DFT results

[GFN1-xTB (tight binding)] zinc-blende BP [F-43m], -1.6% uniaxial strain along [001]: lowest optical phonon at the zone centre (negative if imaginary) = 789.9 cm⁻¹
[DFT (PBEsol)] B6P [R-3m], at 5 GPa: lattice constant a = 5.927 Å, lattice constant c = 11.68 Å, density = 2.688 g/cm³, mean distance to the nearest neighbour = 1.747 Å, shortest distance from P to its first shell of neighbours = 1.893 Å, longest distance from P to its first shell of neighbours = 1.893 Å [expt.: B6P (rhombohedral, R-3m) at ambient pressure: a = 5.99, c = 11.84 Å, density 2.6 g/cm³]
[hybrid DFT (HSE06)] Ir2Si [Fm-3m, no. 225]: elastic constant C44 = 7.39 GPa, Poisson's ratio (Hill average) = 0.426, longitudinal speed of sound in a polycrystal = 4.668 km/s, transverse speed of sound in a polycrystal = 1.680 km/s, elastic Debye temperature = 232.6 K
[DFT (r2SCAN)] Al2PBi [I-42d]: calculated band gap = 1.20 eV